{"formula": "LaLuNb2S8", "sg": "I-4", "xc": "PBEsol", "remark": "doubtful: the cell and its end members may not have kept one structure", "energy of mixing from LaNbS4 and LuNbS4 in the I41/a structure [meV/atom]": 8.708}